{"compound": "amorphous Ga-Zn oxide (Ga:Zn = 1:2)", "system": "Zn atom (bonded to 4 O; 4.00 Å from the defect) at an O vacancy (charge 0; the missing O was bonded to 1 Ga and 2 Zn; nearest metals Zn at 1.3 Å, Ga at 1.6 Å, Zn at 1.7 Å, Zn at 3.4 Å and Ga at 3.5 Å)", "method": "r²SCAN", "remark": "not checked against measurements; a learned potential made the glass; with the core hole its sign may differ", "initial-state Zn 1s binding-energy shift (relative to its element's mean in the defect-free film) [eV]": 0.14, "initial-state Zn 1s binding-energy shift (relative to the same atom without the defect) [eV]": -0.15}
{"compound": "beta-silicon nitride", "space_group": "P63/m", "system": "complex of antisite Si on the N sublattice and Mg at the Si position (SiN–MgSi), on the N site with 3 Si neighbours at a mean 1.74 Å, net spin 0 μB at charge +3 and 1 μB at charge +2", "method": "r²SCAN", "remark": "it has rearranged away from the named sites", "mass-weighted displacement ΔQ between the charge states (+3/+2) [amu^½ Å]": 5.12, "largest displacement of an atom between the charge states (+3/+2) [Å]": 0.96}
{"compound": "alpha-alumina", "space_group": "R-3c", "system": "complex of F at the O position and C at the O position (FO–CO), charge 0, spin 1/2, about C1 symmetry, nucleus: O with 4 Al at 1.84 to 1.97 Å, 2.86 Å from the atom with the most spin", "method": "DD-PBE0 on HSE06 geometries", "isotropic ¹⁷O hyperfine coupling a [MHz]": -13.4, "axial ¹⁷O hyperfine coupling b (A∥ = a + 2b) [MHz]": -3.25, "quadrupole coupling eQVzz/h of ¹⁷O [MHz]": 2.41, "net spin on the atom (in its Voronoi cell) [electrons]": 0.020}
{"compound": "tetragonal molybdenum disilicide", "space_group": "I4/mmm", "system": "unsupported (110) film with a thickness of 2.94 nm, made, 13 atomic layers, with 5.6 O atoms/nm² adsorbed in an ordered layer on the top face, 300 K, current along [1-10]", "method": "RPBE on rescaled r2SCAN geometries", "remark": "not checked against measurements", "ballistic conductance per width [G₀/nm]": 7.15, "ballistic conductance per cross-sectional area [×10¹⁵ S/m²]": 0.186, "ratio to the bulk's ballistic conductance per area": 1.61, "ratio to the bulk's conductivity (at the same constant relaxation time)": 1.03, "ratio to the clean film's ballistic conductance (along the same crystal direction)": 0.856}
{"compound": "an O vacancy with added H near the interface of SiO2 on the polar faces of 4H-SiC", "system": "5.0 Å into the amorphous SiO2 from interface 1, the Si face, (0001), of 4H-SiC against SiO2", "method": "HISS", "remark": "one site in one model; shallow levels aren't counted", "stable charge with the Fermi level at the VBM of 4H-SiC [e]": 1, "stable charge with the Fermi level at the CBM of 4H-SiC [e]": 0.00}
{"compound": "amorphous In-Ga-Zn-O (In:Ga:Zn = 1:4:1)", "system": "O atom (bonded to 1 In and 3 Ga; 3.53 Å from the defect) at an O vacancy (charge +2; the missing O was bonded to 1 In, 1 Ga and 1 Zn; nearest metals Ga at 2.4 Å, Zn at 2.6 Å, In at 2.6 Å, Ga at 2.8 Å and Ga at 2.9 Å)", "method": "LAK on r2SCAN geometries", "remark": "such values missed their lab check; a learned potential made the glass", "quadrupole coupling C_Q of ¹⁷O [MHz]": -1.34}
{"compound": "NO adlayer on the Rh(100) surface", "system": "1.16 nm² cell", "method": "rev-vdW-DF2", "work function (12.0 per nm²) [eV]": 6.17, "mean Bader charge per adsorbate (12.0 per nm²) [e]": -0.33, "work function (13.8 per nm²) [eV]": 6.03, "mean Bader charge per adsorbate (13.8 per nm²) [e]": -0.31}
{"compound": "amorphous In-Ga-Zn-O (In:Ga:Zn = 3:2:1)", "system": "Ga atom (bonded to 5 O; 2.40 Å from the defect) at interstitial H (charge +1; as a hydroxyl; nearest metals Ga at 2.4 Å, Zn at 2.4 Å, Zn at 2.6 Å, In at 2.6 Å and In at 2.7 Å)", "method": "r²SCAN", "remark": "not checked against measurements; a learned potential made the glass; without the cell's charged background, about 0.2 eV higher per unit of positive charge; with the core hole its sign may differ", "initial-state Ga 1s binding-energy shift (relative to its element's mean in the defect-free film) [eV]": 0.13, "initial-state Ga 1s binding-energy shift (relative to the same atom without the defect) [eV]": 0.12}
{"compound": "adsorbed AlH2I on θ-CuAl2(101) with mixed Al/Cu termination", "method": "rev-vdW-DF2", "shortest bond from adsorbate Al to surface Cu [Å]": 2.42, "shortest bond from adsorbate Al to surface Al [Å]": 2.75, "shortest bond from adsorbate H to surface Al [Å]": 1.77, "longest Al-H bond length within the adsorbate [Å]": 1.75, "Al-I bond length within the adsorbate [Å]": 2.51}
{"compound": "α-cristobalite SiO2(101) slab bearing 4.9 single silanols (≡Si-OH) per square nanometer of surface", "system": "band of the Si-O stretch of OH bonded to Si (mixed with the bend of OH bonded to Si; motion of the slab's own bonds; the lower in wavenumber of 2 such; 2 modes per cell) at the reacting site before the step B-O-H* + HfCl4 → B-O-HfCl3* + HCl (earlier: BCl3 binds at O-H and loses Cl as HCl, then H2O replaces the grafted group's Cl with OH, releasing HCl (twice)), 1.6 nm² cell", "method": "GGA-PBEsol", "remark": "not checked against measurements", "infrared intensity (per cell, field normal to the surface) [km/mol]": 110}
{"compound": "reaction NiCp2* → Ni(Cp)* + (Cp)* on Ni/Si-terminated NiSi(111) precovered with 2.6 N(CH3)2 per nm²", "system": "1.54 nm² cell", "method": "optB88-vdW//rev-vdW-DF2", "remark": "the same calculation in rev-vdW-DF2 missed its lab check on clean surfaces' barriers; only an estimate, as no saddle converged; the clean surface's value is doubtful", "energy of the transition state less that on the clean surface, both relative to the gas [eV]": 0.59}
{"compound": "A-type lanthanum oxide", "system": "complex of the O self-interstitial and the O self-interstitial (O_i–O_i), charge -1, spin 1/2, about C1 symmetry, nucleus: La with 8 O at 2.34 to 2.87 Å, 2.71 Å from the atom with the most spin", "method": "HSE06", "remark": "this charge is never the stable one; the isotropic part lacks core polarization", "principal ¹³⁹La hyperfine value (smallest in size) [MHz]": -16.3, "principal ¹³⁹La hyperfine value (middle in size) [MHz]": -22.1, "principal ¹³⁹La hyperfine value (largest in size) [MHz]": -22.6}